Simulation summary

cristobalite-type BPO4 [I-4] (temperature: 300) was studied in Boltzmann equation in PET-MAD, on a structure that the potential relaxed and DFT didn't, where its average phonon thermal conductivity at room temperature from Boltzmann transport with an ML potential equals 46.12 W m-1 K-1, its highest principal lattice thermal conductivity at room temperature from the Peierls–Boltzmann equation with a machine-learned force field equals 48.36 W m-1 K-1, its MLIP-BTE phonon thermal conductivity at room temperature, minimised over all directions equals 41.63 W m-1 K-1, its ratio of κL along the most conductive direction to that along the least conductive at room temperature (Boltzmann transport, ML interatomic potential) equals 1.16, its average lattice thermal conductivity without isotope scattering at room temperature from the Boltzmann transport equation with a machine-learned interatomic potential equals 46.33 W m-1 K-1 and its MLIP-predicted mean relative line width of the phonon modes at room temperature from the Peierls-Boltzmann equation equals 0.7 %.

CuGaO2 (copper gallium oxide) [R-3m] (temperature: 300, grain: 20) was studied in Boltzmann equation in PET-MAD, on a structure that the potential relaxed and DFT didn't, where its average phonon thermal conductivity at room temperature from Boltzmann transport with an ML potential equals 25.43 W m-1 K-1, its highest principal lattice thermal conductivity at room temperature from the Peierls–Boltzmann equation with a machine-learned force field equals 39.22 W m-1 K-1, its MLIP-BTE phonon thermal conductivity at room temperature, minimised over all directions equals 18.54 W m-1 K-1, its ratio of κL along the most conductive direction to that along the least conductive at room temperature (Boltzmann transport, ML interatomic potential) equals 2.12, its average lattice thermal conductivity without isotope scattering at room temperature from the Boltzmann transport equation with a machine-learned interatomic potential equals 25.92 W m-1 K-1 and its MLIP-predicted mean relative line width of the phonon modes at room temperature from the Peierls-Boltzmann equation equals 2.0 %.

Ho2YSbO3 [C2/m] (temperature: 300) was studied in Boltzmann equation in PET-OMat, on a structure that the potential relaxed and DFT didn't, where its average phonon thermal conductivity at room temperature from Boltzmann transport with an ML potential equals 1.57 W m-1 K-1, its highest principal lattice thermal conductivity at room temperature from the Peierls–Boltzmann equation with a machine-learned force field equals 1.99 W m-1 K-1, its MLIP-BTE phonon thermal conductivity at room temperature, minimised over all directions equals 1.17 W m-1 K-1, its ratio of κL along the most conductive direction to that along the least conductive at room temperature (Boltzmann transport, ML interatomic potential) equals 1.70, its average lattice thermal conductivity without isotope scattering at room temperature from the Boltzmann transport equation with a machine-learned interatomic potential equals 1.57 W m-1 K-1 and its MLIP-predicted mean relative line width of the phonon modes at room temperature from the Peierls-Boltzmann equation equals 6.7 %.

Within Boltzmann equation in PET-OMAD (on a structure that the potential relaxed and DFT didn't), BaSrBe4N4 (barium strontium beryllium nitride) [I422] (temperature: 300) is found to have an average phonon thermal conductivity at room temperature from Boltzmann transport with an ML potential of 8.60 W m-1 K-1, a highest principal lattice thermal conductivity at room temperature from the Peierls–Boltzmann equation with a machine-learned force field of 11.20 W m-1 K-1, a MLIP-BTE phonon thermal conductivity at room temperature, minimised over all directions of 3.30 W m-1 K-1, a ratio of κL along the most conductive direction to that along the least conductive at room temperature (Boltzmann transport, ML interatomic potential) of 3.38, an average lattice thermal conductivity without isotope scattering at room temperature from the Boltzmann transport equation with a machine-learned interatomic potential of 8.60 W m-1 K-1 and a MLIP-predicted mean relative line width of the phonon modes at room temperature from the Peierls-Boltzmann equation of 1.9 %.